DFT results

hydroxylated β-Ga2O3(010) at a terminal OH coverage of 5.8 nm⁻² and a bridging OH coverage of 5.8 nm⁻², N atom (in C9H17N2Zr; bonded to 2 C and Zr, and to Ga of the surface) of the adsorbed product of the step O-H* + ZrCp(NMe2)3 → O-Zr(C5H5)(NMe2)2* + HNMe2, 0.73 nm⁻² coverage
functional: PBEsol ΔSCF on r2SCAN+rVV10 geometries
remark: not checked against measurements; the product may have lower forms
N 1s core-level binding-energy shift relative to N bonded to 2 C and Zr in gaseous ZrCp(NMe2)3, averaged over 3 such atoms: 0.01 eV

HfZrO4 in Pc, N on O's site next to Sr on Hf's site, polar orthorhombic phase, Hf and Zr in alternate (001) planes, charge -1, on the O site with 2 Hf at 2.12 to 2.24 Å and 2 Zr at 2.15 to 2.26 Å, atom: N with 1 O at 1.53 Å, 1 Hf at 2.12 Å, 2 Zr at 2.12 to 2.37 Å and 1 Sr at 2.53 Å, part of the defect
functional: r2SCAN ΔSCF
remark: such values missed their lab check
N 1s binding energy minus that of nitrogen substituting for oxygen in charge state -1: 2.79 eV
initial-state N 1s binding-energy shift with respect to the N_O defect with charge -1: 2.45 eV
final-state contribution to the N 1s core-level shift relative to N on the O site in charge state -1: 0.34 eV

Si3N4/GaN stack with interfaces on the polar GaN faces, N atom (bonded to 4 Si at 1.82 to 2.02 Å; 4.6 Å from the defect's centre; 5.5 Å into the amorphous Si3N4 from the interface at the N face (000-1) of GaN) at an N vacancy (charge +3; 5.1 Å into the amorphous Si3N4 from the interface at the Ga face (0001) of GaN) in a stack
functional: HSE06 ΔSCF
remark: atoms' shifts narrowly missed their lab check; one small model of the interface; includes a wider rearrangement of the stack; a lower structure may be missing
ΔBE (N 1s, same atom, with defect minus without): 2.02 eV

Al2O3/Al0.25Ga0.75N(0001), N atom (bonded to 1 Al at 1.90 Å and 3 Ga at 1.96 to 1.97 Å; 3.5 Å from the defect's centre; 3.5 Å into the Al0.25Ga0.75N from the interface at the N face (000-1) of Al0.25Ga0.75N) at an N dangling bond (backed by three Ga) with S in place of the N (charge 0; 0.5 Å into the Al0.25Ga0.75N from the interface at the N face (000-1) of Al0.25Ga0.75N) in a stack
functional: PBEsol ΔSCF on HSE06 geometries
remark: atoms' shifts narrowly missed their lab check; one small model of the interface; the glass has partly ordered
ΔBE (N 1s, same atom, with defect minus without): 0.08 eV
N 1s chemical shift due to initial-state effects, relative to the same atom in the defect-free system: 0.13 eV
final-state component of the N 1s CLS vs. the same atom in the defect-free cell: -0.05 eV